LDA gives Pb<sub>4</sub>Ge<sub>2</sub>TeSe<sub>5</sub> [No. 12] (remark: doubtful: it includes the strain energy of another functional's geometry) an alloy formation enthalpy from the Immm parent compounds Pb<sub>2</sub>GeTe<sub>3</sub> and Pb<sub>2</sub>GeSe<sub>3</sub> of 2.353 meV atom⁻¹. HSE06 predicts that Pb2GeTeSe2 [C2/m] (remark: doubtful: it includes the strain energy of another functional's geometry) has an alloy formation enthalpy from the Immm parent compounds Pb<sub>2</sub>GeTe<sub>3</sub> and Pb<sub>2</sub>GeSe<sub>3</sub> of 6.615 meV atom⁻¹.